Crystal	Space group	Case	Method	Remark	Result
monoclinic ordered Hf₀.₅Zr₀.₅O₂	Pc	Hᵢ center, polar orthorhombic phase, Hf and Zr in alternate (001) planes, charge 0, spin 1/2, about C1 symmetry, nucleus: O with 1 H at 1.01 Å, 2 Hf at 2.14 to 2.31 Å and 1 Zr at 2.27 Å, 3.39 Å from the atom with the most spin	DD-PBE0 on HSE06 geometries	this charge is never the stable one	isotropic part of the ¹⁷O hyperfine tensor -83.6 MHz; axial component of the ¹⁷O hyperfine tensor, (A∥ − A_iso)/2 -10.8 MHz; ¹⁷O C_Q -5.82 MHz; spin-up minus spin-down electron count in the atom's Voronoi cell 0.067 electrons
single Mo atom on free-standing graphene with a six-atom vacancy (one ring removed) whose 6 edge atoms are substituted by O	-	-	HSE06+rVV10 on r2SCAN+rVV10 geometries	not checked against measurements	permeation barrier across the sheet, referenced to the landing site 0.13 eV; through-sheet diffusion barrier from the deepest site 1.55 eV